With r2SCAN, we obtain for tetragonal SrIn8(100) (space group I4/mmm, #139) (9.8-Å-thick slab) (remark: doubtful: the cells may differ in a second way, such as a distortion that only some of them made, so their differences needn't come from the stated change) a γ_surf of 0.32 J m⁻². With SOGGA, we obtain for a neutral interstitial B atom (B_i) in rhombohedral Y8GaSb3Te4 (space group R-3m, #166) (calculated in a cell of 32 atoms) a D(E) averaged from about 0.4 eV below to about 0.4 eV above E_F of 0.348 states/eV per atom. Calculations on trigonal Ba8S7O (space group P-3m1, #164) with HSEsol yield a computed energy band gap of 2.63 eV. With HSEsol, we obtain for a slab model of the (100) surface of MgZrSb (ca. 11 Å thick, in the ordered crystal's own setting, outermost Mg sites occupied by In) a computed energy band gap of 0.00 eV.